DFT results

Ni4ZnAl [C2/m] by DFT (r2SCAN) -> single-crystal elastic constant C44 112 GPa, single-crystal elastic constant C55 69.4 GPa, single-crystal elastic constant C66 59.5 GPa, single-crystal elastic constant C15 -29.7 GPa, single-crystal elastic constant C25 -22.4 GPa, single-crystal elastic constant C35 55.2 GPa